Calculated properties

formula  symmetry  case  functional  result
α'-Sr2SiO4  Pnma  -  r²SCAN  net magnetic moment 0.00 μB per atom
La2ScSi2  P4/mbm  (310) face  r²SCAN+rVV10  work function 3.23 eV
La7Ga16ZrO36  P1  -  HSE  computed least direct gap 1.84 eV
LiCu2As2  C2/m  (11-1) face  r²SCAN  work function 3.96 eV
CeNi4Al  Cmmm  -  r²SCAN  volume 14.0 Å³ per atom
Hf5Co2Te2  Cmcm  -  r²SCAN  formation energy -0.53 eV per atom
Ba24Cr7MoO48  Cm  -  HSE  computed band gap 1.88 eV
YCo2Ge2  I4/mmm  -  r²SCAN  shear modulus 74 GPa; Young's modulus 184 GPa